Compound & System & Method & Remark & ¹⁷O NMR quadrupolar coupling parameter C_Q [MHz] \\
\hline
a-InGaZnO4 (low density, 4.75 g/cc) & O atom (bonded to 1 In, 1 Ga and 1 Zn; 3.95 Å from the defect) at an O vacancy (charge +2; the missing O was bonded to 3 In; nearest metals In at 2.4 Å, In at 2.6 Å, In at 2.9 Å, Zn at 3.1 Å and In at 4.0 Å) & HSE06 on r2SCAN geometries & such values missed their lab check; a learned potential made the glass & 6.08 \\